First-principles data

At the DFT-PBEsol level, the Co3Ni8(100) surface (#12) (3.8 Å thick film) shows a surface energy of 2.82 J m⁻².
According to DFT-r2SCAN, the Mo3Ta(100) surface (#12) (4.7 Å thick film) has a surface energy of 3.57 J m⁻².
At the SevenNet-0 (machine-learned potential) level, the AgHfZr2(110) surface (#123) (6.7 Å thick film) shows a surface energy of 1.35 J m⁻².
At the DFT-HSE06 level, the Cs2Pd3S4(110) surface (#69) (5.4 Å thick film) (remark: doubtful: it includes the strain energy of another functional's geometry) shows a surface energy of 0.64 J m⁻².
According to r²SCAN+SOC, the (101) surface of YHf2Rh3 (P4/mmm) (9.2 Å film) (remark: doubtful: it includes the strain energy of another functional's geometry) has a surface energy of 2.01 J m⁻².
At the optB88-vdW level, the (11-20) surface of HgAs2 (P-3m1) (9.2 Å film) (remark: doubtful: it includes the strain energy of another functional's geometry) shows a surface energy of 0.48 J m⁻².
According to PET-OMat-S (machine-learned potential), the Co3Cu2Ni(11-20) surface (#187) (7.4 Å thick film) has a surface energy of 2.22 J m⁻².
According to DFT-HSE06, the SeZn(11-20) surface (#160) (8.0 Å thick film) has a surface energy of 0.32 J m⁻². Experimentally, SeZn (F-43m) has a surface energy of 0.6 J/m² ((110) face, fracture energy, fracture experiments).
According to DFT-r2SCAN, the (110) surface of TiRuRhAl (F-43m) (10.6 Å film) has a surface energy of 2.67 J m⁻².
According to DFT-HSE06, the CrGdO4(110) surface (#141) (7.6 Å thick film) (remark: doubtful: it includes the strain energy of another functional's geometry) has a surface energy of 0.73 J m⁻².
At the rev-vdW-DF2 level, the (001) surface of Rh2B (Pnnm) (9.4 Å film) (remark: doubtful: it includes the strain energy of another functional's geometry) shows a surface energy of 2.85 J m⁻².
According to SevenNet-0 (machine-learned potential), the Ca5O6Zn(010) surface (#12) (5.0 Å thick film) has a surface energy of 1.44 J m⁻².
At the DFT-HSE06 level, the C40 Si2Ti(11-20) surface (3.9 Å thick film) (remark: doubtful: it includes the strain energy of another functional's geometry) shows a surface energy of 1.93 J m⁻².
At the BLYP level, the CrN5Ti2Zr2(110) surface (#139) (8.7 Å thick film) (remark: doubtful: it includes the strain energy of another functional's geometry) shows a surface energy of 0.85 J m⁻².
According to r²SCAN+SOC, the Cs2F6Hg(110) surface (#225) (12.8 Å thick film) (remark: doubtful: it includes the strain energy of another functional's geometry) has a surface energy of 0.13 J m⁻².
According to DFT-r2SCAN, the (100) surface of Sr2TiO3F2 (P4/nmm) (5.6 Å film) has a surface energy of 0.86 J m⁻².